BaCuGe [P63/mmc, no. 194] was studied in PBEsol, where its mean atomic volume equals 25.0 Å^3/atom.
Within r²SCAN, a (102)-oriented Zn2SnSiAs4 surface [I-4, no. 82] is found to have a surface energy of 0.74 J/m^2.
Na3SbTe3 [R3c] was studied in r²SCAN+rVV10, where its mass per unit volume equals 4.43 g/cm³, its ΔE vs. competing phases equals 12 meV atom⁻¹ and its energy of cohesion equals 2.72 eV atom⁻¹.
Within r²SCAN with spin-orbit coupling, RuPtSb6 [C2/m, no. 12] is found to have an E_inv (r2SCAN, negative for inverted bands) of -0.09 eV.
Within HSEsol, of the electrons alone, at long wavelengths, Ga4SnS4 [Pa-3] is found to have an index of refraction of 2.708 and a birefringence of 0.000.
Within r²SCAN, Ge2TeI2 [R-3m, no. 166] is found to have a mean atomic volume of 33.2 Å^3/atom.
RbHg2AlTe4 [P3121, no. 152] was studied in HSE06, where its calculated bandgap equals 1.80 eV.
Within HSE06, intrinsic part, bands filled at 300 K, Ba4Pt11In [R-3m, no. 166] is found to have a spin Hall conductivity (HSE06) of 724 ħ/e S/cm and a collinear spin Hall conductivity from HSE06 with spins parallel to the spin current of 1234 ħ/e S/cm.
Within r²SCAN, Fr2CsH3 [P-3m1] is found to have a shear modulus of 9 GPa and a Young's modulus of 23 GPa.
Within r²SCAN, LiTlSe [P3m1, no. 156] is found to have a r2SCAN-calculated ε_inf of 7.48.
Within r²SCAN, Ti2TaO2N3 [Cmcm, no. 63] is found to have a mean atomic volume of 11.8 Å^3/atom.
Se8S [P1] (temperature: 600, bands: hse06, carriers: holes, doping: 19) was studied in strained cells' levels (r²SCAN, without spin-orbit coupling), where its hole deformation potential equals 1.6 eV.
Within r²SCAN, NaCl-type RaSe is found to have a mass per unit volume of 6.31 g/cm³, a ΔE vs. competing phases of -321 meV atom⁻¹ and an energy of cohesion of 4.24 eV atom⁻¹. When it is measured, the density is 6.43 g/cm³.
The (310) surface of Zn3TeS2 [Cmc21] was studied in r²SCAN+rVV10, where its surface energy equals 0.52 J/m^2.
Within r²SCAN+rVV10, the (100) surface of W4SiTe8 [F-43m] is found to have a work function Φ of 4.40 eV.
PdAu3S8 [P2/m] was studied in r²SCAN, where its median-to-maximum ratio of the plasma frequencies along the three principal axes equals 0.85, its solar absorptivity of a planar surface equals 51 %, its plasmonic FOM (−Re ε/Im ε) at 1064 nm equals 1.40, its spectral reflectance at 1064 nm equals 77 % and its polarization-dependent reflectance difference (1064 nm) equals 19 points.
Within PBEsol, harmonic, OsSb2 [Pnnm, no. 58] (element: Sb) is found to have a lowest zone-centre optic phonon wavenumber calculated with PBEsol (negative when imaginary) of 93 cm^-1, a PBEsol wavenumber of the highest mode at q = 0 with no LO-TO correction of 233 cm^-1, a min ωph(q) over cell-doubling q (PBEsol, < 0 if imaginary) of 56 cm^-1, a most negative phonon frequency (PBEsol, 0 if no imaginary modes) of 0 cm^-1, a highest phonon frequency calculated with PBEsol of 240 cm^-1 and a mean vibrational frequency calculated with the PBEsol functional of 154 cm^-1.
Within r²SCAN+U, MoF3 [R32, no. 155] is found to have a mass per unit volume of 4.33 g/cm³ and a ΔE vs. competing phases of 107 meV atom⁻¹. When MoF3 (VF3 type, rhombohedral, R-3c) is measured, the density is 4.64 g/cm³ (powder, directly observed density, not X-ray).
Within HSE06, with r²SCAN's spin-orbit correction, CaScInO4 [Pnma, no. 62] (wavelength: 193, thickness: 2000, diameter: 80, bias: 5, gap: HSE06, bands: semilocal) is found to have a calculated energy gap of the photodiode's absorbing layer of 4.74 eV.
Within r²SCAN, BaNi9P5 [P63/mmc] is found to have an enthalpy of formation of -0.71 eV atom⁻¹.
La2Sn2O7 [Fd-3m] (carriers: holes) was studied in HSE06, where its minimum vertical separation between the two highest valence bands near the VBM (HSE06) equals 0.02 eV.
The (130) surface of LaGaO [Cmcm] was studied in r²SCAN, where its surface energy equals 0.61 J/m^2.
half-Heusler ScPtBi was studied in r²SCAN, where its enthalpy of formation equals -1.06 eV atom⁻¹.
Fe5Co3 [Im-3m, no. 229] was studied in r²SCAN, where its largest atomic magnetic moment equals 2.96 μB, its Js equals 2.43 T, its abs((N_↑ − N_↓)/(N_↑ + N_↓)) at EF equals 9 % and its ferromagnetic stabilization energy relative to the lowest competing magnetic order equals 219 meV per magnetic atom.
Within strained cells' stresses (r²SCAN+rVV10), BaTlBi [P3m1, no. 156] (temperature: 300, bands: hse06, carriers: holes, doping: 19) is found to have a longitudinal modulus CL as entered in AMSET of 51 GPa.
Pd2Pt [Immm, no. 71] was studied in optB86b-vdW, where its mean atomic volume equals 15.0 Å^3/atom.
LiSc(TeO3)2 [R3, no. 146] was studied in r²SCAN+D4, where its enthalpy of formation equals -2.00 eV atom⁻¹.
Within r²SCAN+U+rVV10, VO2F [C2/m, no. 12] is found to have a total magnetic moment per atom of 0.00 μ_B/atom.
The (010) surface of β′-MoO3 [P21/c] was studied in r²SCAN, where its surface energy equals 0.29 J/m^2.
Cr3Rh2O12 [P21/c, no. 14] was studied in r²SCAN+U, where its calculated bandgap equals 0.94 eV.
Within PBEsol, a (010)-oriented Ta3Sn surface [Cmcm, no. 63] is found to have a surface energy of 1.11 J/m^2.
Ca4HfTi3Si4O20 [P-1, no. 2] was studied in PBE0 (remark: without LO-TO splitting), where its highest optical phonon frequency at Γ equals 1045 cm^-1.